GGA-PBEsol predicts that BeZrIrAl (space group P42/mmc) has an average volume per atom of 15.0 Å³/atom.

WC gives Sr₂CoPt₃Si₄ (space group #115) an electronic DOS in a window of about ±0.2 eV centered on the Fermi energy of 0.467 states/eV per atom, a near-E_F spin polarization of 1.78 % and a largest single-site spin moment (m_max) of 0.834 Bohr magnetons.

rev-vdW-DF2 predicts that InGaS₂ (space group #156) (on the lattice of InGaSe2) has a CBM effective mass of 0.16 m₀.

r²SCAN gives WMnFeGa (space group #216) an average volume per atom of 12.4 Å³/atom.